DFT results

formula & space group & case & functional & remark & result \\
\hline
BaMg$_2$AgAu & I4mm & - & DFT (r2SCAN) & - & Au NQCC (absolute value) 160 MHz; maximum gold nuclear quadrupole resonance (NQR) frequency 79.8 MHz \\
ordered FeSb$_{0.5}$As$_{1.5}$ & Pm & - & r²SCAN + spin-orbit coupling & - & magnetocrystalline anisotropy energy per unit volume 0.27 MJ/m³; magnetocrystalline anisotropy (MCA) 0.086 meV per magnetic atom \\
V3Co2Pt2 & Cmmm & - & DFT (r2SCAN) & - & magnitude of m$_s$(Co) with SOC 1.47 Bohr magnetons; total m$_s$ (with SOC) 0.21 μB per formula unit \\
ordered Sr$_{0.8}$Ca$_{0.2}$O & I4/m & N substituting for O (NO), at (0, 0, 0.5) on the 2b Wyckoff position & r²SCAN with HSE06 band edges & - & E$_{ZPL}$ (hole capture, initial charge -1) 2.58 eV; reorganisation energy λ for hole capture by a centre of charge -1 0.88 eV; mean phonon energy E$_{ph}$ for capture of a hole by the -1 charge state 43 meV; lower bound on the HR factor for hole capture at charge -1 20.3; classical barrier for nonradiative hole capture in charge state -1 0.82 eV; photoluminescence peak energy for radiative recombination of a valence-band hole with the defect in charge state -1 1.70 eV \\
Y$_2$HfPt$_4$Ga$_3$ & P$\bar{4}$m2 & - & DFT (r2SCAN) & - & V$_{zz}$ at the Hf nucleus 3.32 ×10²¹ V/m²; Hf NQCC (absolute value) 271 MHz; maximum hafnium nuclear quadrupole resonance (NQR) frequency 58.0 MHz \\
BaLa$_2$Ir & R3m & - & DFT (r2SCAN) & - & electronic density of states at the Fermi level N(E$_F$) 0.68 per eV per atom \\
NiAuS$_2$ & R$\bar{3}$m & - & DFT (r2SCAN) & - & V$_{zz}$ at the Au nucleus -45.3 ×10²¹ V/m²; electric field gradient asymmetry η at the gold nucleus 0.00 \\
pyroxene CaZnGe$_2$O$_6$ & - & Sb substituting for Ge (SbGe), in the growth environment that most promotes this defect & r²SCAN with HSE06 band edges & further charges may be stable & formation energy for E$_F$ in the middle of the band gap 0.96 eV \\
LaMgPt$_2$Al & I$\bar{4}$m2 & - & DFT (r2SCAN) & - & V$_{zz}$ at the Pt nucleus -21.2 ×10²¹ V/m²; electric field gradient asymmetry η at the platinum nucleus 0.97 \\
3R-WSe$_2$ & R3m & W-on-Se antisite defect (WSe), position 3a, x/a = 0, y/b = 0, z/c = 0.42 & hybrid DFT (HSE06) & - & ε(+2/+1) − E$_v$ 0.15 eV; E$_c$ − ε(+2/+1) 1.39 eV; ε(+1/0) − E$_v$ 0.68 eV; E$_c$ − ε(+1/0) 0.86 eV; ε(0/−1) − E$_v$ 1.04 eV; E$_c$ − ε(0/−1) 0.50 eV \\
NaCu2(SeO4)2(OH)2 & C2/m & - & DFT (r2SCAN) & - & effective mass of electrons 4.50 m_0 \\
film of trigonal PtTe$_2$ (0001) on cubic BP (111)B & - & - & r²SCAN+rVV10 & - & minimum distance across the interface d$_{min}$ 2.02 Å; interface dipole -0.45 eV \\
LaAu4Ga4 & P42/nmc & 197Au Mössbauer spectrum & DFT (r2SCAN) & - & quadrupolar splitting for Au -0.99 mm/s; V$_{zz}$ at the Au nucleus -8.75 ×10²¹ V/m²; electric field gradient asymmetry η at the gold nucleus 0.62 \\
SrRhIrGe$_2$ & P4/nmm & Mössbauer hyperfine parameters of 193Ir & DFT (r2SCAN) & - & quadrupolar splitting for Ir -1.60 mm/s; V$_{zz}$ at the Ir nucleus -10.3 ×10²¹ V/m²; electric field gradient asymmetry η at the iridium nucleus 0.00 \\
zircon (ZrSiO$_4$) & - & F-F pair (FO–FO) & PBE0 & - & binding energy ($\mathrm{F_{O}}$ (q = +1) + $\mathrm{F_{O}}$ (q = +1) -> ($\mathrm{F_{O}}$–$\mathrm{F_{O}}$) (q = +2), positive if bound) -0.25 eV \\
Sm$_5$Ga$_3$ & I4/mcm & - & DFT (r2SCAN) & - & ΔE$_{hull}$ 12 meV/atom \\
CaMo$_2$O$_2$(PO$_4$)$_2$ & C2/c & - & r²SCAN+U shifted to the HSE06 gap & - & α$_{direct}$ at λ = 589 nm 31 per μm \\
Sr4As2O & I4/mmm & F on O's site, in the growth that favours it most & r²SCAN+rVV10 with HSE06 band edges & further charges may be stable & formation energy for E$_F$ in the middle of the band gap -0.31 eV \\
Ti$_2$Co$_2$Zn & P4/mbm & - & r²SCAN + spin-orbit coupling & - & magnetocrystalline anisotropy energy per unit volume -0.35 MJ/m³; magnetocrystalline anisotropy (MCA) -0.073 meV per magnetic atom \\
LaRhAuAl2 & P4/nmm & 197Au Mössbauer spectrum & DFT (r2SCAN) & - & quadrupolar splitting for Au 0.46 mm/s; V$_{zz}$ at the Au nucleus 4.30 ×10²¹ V/m²; electric field gradient asymmetry η at the gold nucleus 0.00 \\
SrLaCuSe$_3$ & Cmcm & - & r²SCAN+rVV10 and r²SCAN & - & electron-polaron mass m$_{pol}$ 1.0 m_0; m$_{pol}$ (holes) 1.9 m_0 \\
NbMoCo$_6$ & Pmm2 & - & r²SCAN + spin-orbit coupling & - & magnetocrystalline anisotropy energy per unit volume 0.51 MJ/m³; magnetocrystalline anisotropy (MCA) 0.051 meV per magnetic atom \\
SrIrO$_3$ & Cmcm & - & DFT (r2SCAN) & - & Ir NQCC (absolute value) 111 MHz; maximum iridium nuclear quadrupole resonance (NQR) frequency 59.5 MHz \\
Pnnm FeSe2(010) on Pmn21 Te2SO7(010) & - & - & r²SCAN+rVV10 with HSE06 band edges & - & valence band lineup (FeSe$_2$ measured from Te$_2$SO$_7$) 3.75 eV; conduction band lineup (FeSe$_2$ measured from Te$_2$SO$_7$) 0.48 eV \\
Ca3In2As4 & Pnnm & As vacancy, site 4g at 0.26 0.57 0 & hybrid DFT (HSE06) & - & ε(+1/0) − E$_v$ 0.47 eV; E$_c$ − ε(+1/0) 0.40 eV; ε(0/−1) − E$_v$ 0.57 eV; E$_c$ − ε(0/−1) 0.30 eV \\
V$_2$S$_3$ & P2$_1$/m & - & DFT (r2SCAN) & - & T$_N$ 189 K; minimum magnon velocity v$_{min}$ 4.4 km/s \\
Ni$_3$Pd$_3$Se$_8$ & R$\bar{3}$m & - & r²SCAN + spin-orbit coupling & - & magnetocrystalline anisotropy energy per unit volume 0.12 MJ/m³; magnetocrystalline anisotropy (MCA) 0.19 meV per magnetic atom \\
NaGdRe4O16·4H2O & P-4n2 & - & r²SCAN + spin-orbit coupling & - & local orbital moment on Gd for spin quantisation along the c axis 0.013 Bohr magnetons; Gd orbital moment for magnetization along the a axis 0.013 Bohr magnetons \\
PdAuTe$_4$ & P2/m & - & r²SCAN+rVV10 & - & Au NQCC (absolute value) 278 MHz; maximum gold nuclear quadrupole resonance (NQR) frequency 142 MHz \\
Bi2ZnCrO6 & Cm & - & r²SCAN + spin-orbit coupling & - & magnetocrystalline anisotropy energy per unit volume 0.042 MJ/m³; magnetocrystalline anisotropy (MCA) 0.034 meV per magnetic atom \\
NiAuSb$_2$ & P$\bar{3}$m1 & Mössbauer hyperfine parameters of 197Au & DFT (r2SCAN) & - & quadrupolar splitting for Au -1.69 mm/s; V$_{zz}$ at the Au nucleus -16.0 ×10²¹ V/m²; electric field gradient asymmetry η at the gold nucleus 0.00 \\
Tl5AuCl4 & I4/m & - & r²SCAN+rVV10 shifted to the HSE06 gap & - & static refractive index n(0) 3.05; index of refraction n for 589 nm light 2.49 \\